Computed values

Calculations on CaTi2V2N5 [C2/m] with GGA-PBEsol yield a modulus of rigidity of 147 GPa and a modulus of elasticity of 367 GPa.
Calculations on cubic CuO₂ [Pa3̄] with r2SCAN+U yield a modulus of rigidity of 101 GPa and a modulus of elasticity of 260 GPa.
Calculations on monoclinic HgCuSbSe₃ [Cc] with r2SCAN+rVV10 yield a modulus of rigidity of 18 GPa and a modulus of elasticity of 45 GPa.
With r2SCAN meta-GGA, we obtain for Mn2NbAl [Fm-3m] a modulus of rigidity of 64 GPa and a modulus of elasticity of 158 GPa.
Calculations on trigonal La₂O₂Se [P3̄m1] with r2SCAN+rVV10 yield a modulus of rigidity of 52 GPa and a modulus of elasticity of 133 GPa.
With r2SCAN meta-GGA, we obtain for monoclinic TaCuCa₂O₆ [P2₁/c] a modulus of rigidity of 90 GPa and a modulus of elasticity of 230 GPa.
Calculations on cubic V₃AlO₆ [Ia3̄] with r2SCAN+U yield a modulus of rigidity of 92 GPa and a modulus of elasticity of 241 GPa.
With r2SCAN+rVV10, we obtain for CuTaO3 [R-3c] a modulus of rigidity of 72 GPa and a modulus of elasticity of 197 GPa.
With r2SCAN meta-GGA, we obtain for orthorhombic NbBiO₄ [Imm2] a modulus of rigidity of 29 GPa and a modulus of elasticity of 67 GPa.
With r2SCAN+U, we obtain for monoclinic NiYO₂ [C2/m] a modulus of rigidity of 28 GPa and a modulus of elasticity of 79 GPa.
Calculations on monoclinic CoCuO₂ [C2/m] with r2SCAN+U yield a modulus of rigidity of 61 GPa and a modulus of elasticity of 163 GPa.
Calculations on tetragonal Co₄Fe₃Ge [P4/mmm] with r2SCAN meta-GGA yield a modulus of rigidity of 111 GPa and a modulus of elasticity of 281 GPa.
Calculations on rhombohedral TlCs₃I₄ [R3̄m] with r2SCAN meta-GGA yield a modulus of rigidity of 5 GPa and a modulus of elasticity of 12 GPa.
With r2SCAN meta-GGA, we obtain for tetragonal Ni₄Cr₃V₉ [P4̄2m] a modulus of rigidity of 108 GPa and a modulus of elasticity of 272 GPa.
Calculations on rhombohedral P₄S₃ [R3m] with r2SCAN+rVV10 yield a modulus of rigidity of 8 GPa and a modulus of elasticity of 19 GPa.
Calculations on rhombohedral Zn₂Pb₃S₄ [R3̄m] with r2SCAN+rVV10 yield a modulus of rigidity of 22 GPa and a modulus of elasticity of 59 GPa.
With r2SCAN+D4, we obtain for Bi2GeSb2Te4 [P-3m1] a modulus of rigidity of 22 GPa and a modulus of elasticity of 54 GPa.
Calculations on cubic NiFeTi₂ [Fm3̄m] with r2SCAN meta-GGA yield a modulus of rigidity of 67.4 GPa and a modulus of elasticity of 176 GPa.
Calculations on trigonal ordered Na₀.₅Li₁.₅SrS₂ [P3m1] with r2SCAN+rVV10 yield a modulus of rigidity of 29 GPa and a modulus of elasticity of 71 GPa.
Calculations on trigonal CaSO₄ [P3₁21] with r2SCAN meta-GGA yield a modulus of rigidity of 36 GPa and a modulus of elasticity of 90 GPa. Experiment gives CaSO4 (anhydrite, Cmcm) a shear modulus of 29.1 GPa (isotropic polycrystalline average) and a Young's modulus of 87 GPa.
Calculations on rhombohedral Mo₈Ni₃N₁₂ [R3̄] with r2SCAN meta-GGA yield a modulus of rigidity of 180 GPa and a modulus of elasticity of 451 GPa.
Calculations on cubic Sc₂MgO₄ [Fd3̄m] with r2SCAN meta-GGA yield a modulus of rigidity of 81 GPa and a modulus of elasticity of 207 GPa.
Calculations on Mn3BeB16 [P2/m] with r2SCAN meta-GGA yield a modulus of rigidity of 234 GPa and a modulus of elasticity of 539 GPa.
Calculations on Fe3Al2 [I41/amd] with r2SCAN meta-GGA yield a modulus of rigidity of 56 GPa and a modulus of elasticity of 148 GPa.
Calculations on monoclinic TlLiBr₄ [P2₁/c] with r2SCAN+rVV10 yield a modulus of rigidity of 8 GPa and a modulus of elasticity of 20 GPa.
Calculations on trigonal Ti₃N [P3̄1c] with r2SCAN meta-GGA yield a modulus of rigidity of 91 GPa and a modulus of elasticity of 230 GPa.
Calculations on orthorhombic ordered Zr₀.₅Ti₀.₅CrGe [Pmn2₁] with r2SCAN meta-GGA yield a modulus of rigidity of 79 GPa and a modulus of elasticity of 193 GPa.
Calculations on cubic Be₃As₂ [Ia3̄] with r2SCAN meta-GGA yield a modulus of rigidity of 64 GPa and a modulus of elasticity of 154 GPa.
Calculations on V2ReMn [Fm-3m] with r2SCAN meta-GGA yield a modulus of rigidity of 118 GPa and a modulus of elasticity of 285 GPa.
Calculations on rhombohedral MoTi₅C₂N₄ [R3m] with r2SCAN meta-GGA yield a modulus of rigidity of 209 GPa and a modulus of elasticity of 509 GPa.
With r2SCAN meta-GGA, we obtain for tetragonal Ni₂Mn [I4/mmm] a modulus of rigidity of 83 GPa and a modulus of elasticity of 215 GPa.
Calculations on Lu2CuFeO5 [P-6m2] with r2SCAN+U yield a modulus of rigidity of 48 GPa and a modulus of elasticity of 130 GPa.